{"formula": "Mg at the coincidence interface of Rh(111) with two sheets of graphene", "case": "substituting on the most open Rh site, one solute atom per 0.81 nm², matched at 13:16 surface cells, rotated by 13.9°, graphene strained by -1.6% and -1.6%", "xc": "r2SCAN+rVV10", "remark": "not checked against measurements; an idealized interface, with no sites tried inside the graphene", "segregation energy from a substitutional site in bulk Rh (negative if bound) [eV]": -0.62}